Computed values

According to MACE-MPA-0 (machine-learned potential), AgGa2Hf (P4/mmm, #123) has a volume of 17.5 Å^3/atom. According to DFT (r2SCAN), LaPtSn (P-6m2) (-1.2% biaxial strain in the (11-20) plane) has a min. optical phonon freq. at Γ (imag. as negative) of 77.95 cm⁻¹. At the DFT (r2SCAN) level, AlB2P2As (I-4m2) (-1.5% biaxial strain in the (100) plane) (remark: without LO-TO splitting) shows an ω_max(Γ) of 719 cm⁻¹. According to HSE12s, CaCu2Zn2 (I4/mmm) has a volume of 18.5 Å^3/atom. According to hybrid DFT (HSE06), YIr4In (F-43m) (on the lattice of YNi4In) has a theoretical band-gap energy of 0.00 eV. At the DFT (PBEsol) level, PRuSr (P4/nmm, #129) shows a C33 of 35.75 GPa, a C44 of 16.77 GPa, a Poisson's ratio (Voigt–Reuss–Hill average) of 0.201, an aggregate compressional wave velocity V_P of 4.106 km/s, an aggregate shear-wave velocity V_S of 2.511 km/s and a Debye temperature from elastic constants of 288.5 K. According to hybrid DFT (HSE06), MoNbV4 (F-43m, #216) (remark: doubtful: the average over energy may be far from the value at the Fermi level itself, and can even change the other way) has an average DOS within approximately ±0.2 eV of the Fermi level of 0.264 states/eV per atom. According to GAM, CsBe4P3 (P4/mmm) has a Debye temperature from elastic constants of 450.4 K.